Computed values

[r2SCAN] Ca2MgAu2 (P4/mbm, tetragonal): optical reflectivity R at 450 nm = 68 %, optical reflectivity R at 550 nm = 76 %, optical reflectivity R at 633 nm = 76 %, optical reflectivity R at 650 nm = 75 %